{"compound": "TiN(100) (clean surface)", "system": "bis(tert-butylimido)bis(dimethylamido)molybdenum adsorbed on a full inhibitor layer of bis(dimethylamino)dimethylsilane (bound by SiMe2(NMe2)2 → SiC4H12N* + C2H6N*; 1.1 per nm²), less one molecule per cell,, 1.78 nm² cell", "method": "r²SCAN+rVV10", "remark": "not checked against measurements", "adsorption energy for molecular (undissociated) adsorption, negative if favorable [eV]": -3.60}
{"compound": "a-SiO2 with a surface OH coverage of 4.1 per nm²", "system": "tetrakis(tert-butoxo)hafnium adsorbed on a full inhibitor layer of butylphosphonic acid (bound by BuPO3H2 + OH* → PC4H10O3* + H2O; 3.4 per nm²), less one molecule per cell,, 1.45 nm² cell", "method": "optB88-vdW//r²SCAN+rVV10", "remark": "not checked against measurements; one patch of a glass that a learned potential made; the slab has a lower form", "adsorption energy for molecular (undissociated) adsorption, negative if favorable [eV]": -1.73}
{"compound": "bare W(110)", "system": "HfCl4 adsorbed on a full inhibitor layer of p-toluidine (bound by toluidine → C7H8N* + ½ H2; 2.0 per nm²), less one molecule per cell,, 1.48 nm² cell", "method": "rev-vdW-DF2//r²SCAN+rVV10", "remark": "not checked against measurements", "adsorption energy for molecular (undissociated) adsorption, negative if favorable [eV]": -3.23}
{"compound": "a-Si3N4 with 4.3 NH2/nm² and 4.3 NH/nm²", "system": "H2 adsorbed on a full inhibitor layer of butanoic acid (bound by nPrCOOH + NH2* → C4H7O2* + NH3; 4.3 per nm²), 1.16 nm² cell", "method": "optB88-vdW//r²SCAN+rVV10", "remark": "r2SCAN+rVV10 missed its lab check on layers' densities and losses; one patch of a glass that a learned potential made; the slab has a lower form", "adsorption energy for molecular (undissociated) adsorption, negative if favorable [eV]": -0.12}
{"compound": "Ru(0001) precovered with one monolayer of H in threefold fcc hollows", "system": "bis(ethylcyclopentadienyl)ruthenium adsorbed, 1.01 nm² cell", "method": "rev-vdW-DF2//r²SCAN+rVV10", "remark": "not checked against measurements", "adsorption energy for molecular (undissociated) adsorption, negative if favorable [eV]": -0.84}
{"compound": "bare amorphous HfO2", "system": "MoCl5 adsorbed on a full inhibitor layer of aniline (bound by aniline → C6H6N* + H*; 1.7 per nm²), less one molecule per cell,, 1.19 nm² cell", "method": "optB88-vdW//r²SCAN+rVV10", "remark": "not checked against measurements; includes a rearrangement of the surface; one patch of a glass that a learned potential made; the reference layer relaxed to a lower form", "adsorption energy for molecular (undissociated) adsorption, negative if favorable [eV]": -2.84}
{"compound": "a-Al2O3 with a surface OH coverage of 7.2 per nm²", "system": "MoO2Cl2 adsorbed on a full inhibitor layer of hexamethyldisilazane (bound by SiMe3(NHSiMe3) + H* → SiC3H9* + SiC3H11N; 2.7 per nm²), less one molecule per cell,, 1.11 nm² cell", "method": "rev-vdW-DF2//r²SCAN+rVV10", "remark": "not checked against measurements; one patch of a glass that a learned potential made; the slab has a lower form", "adsorption energy for molecular (undissociated) adsorption, negative if favorable [eV]": -0.96}
{"compound": "bare Cu(111)", "system": "bis(hexafluoroacetylacetonato)copper adsorbed, 1.48 nm² cell", "method": "r²SCAN+rVV10", "remark": "a lower, reacted state exists; the adsorbed molecule has a nearly broken bond", "adsorption energy for molecular (undissociated) adsorption, negative if favorable [eV]": -1.92}
{"compound": "pristine Mo(110)", "system": "H2O adsorbed on a full inhibitor layer of (dimethylamino)trimethylsilane (bound by SiMe3(NMe2) → SiC5H14N* + ½ H2; 2.0 per nm²), 1.54 nm² cell", "method": "rev-vdW-DF2//r²SCAN+rVV10", "remark": "r2SCAN+rVV10 missed its lab check on layers' densities and losses; includes a rearrangement of the surface", "adsorption energy for molecular (undissociated) adsorption, negative if favorable [eV]": -0.28}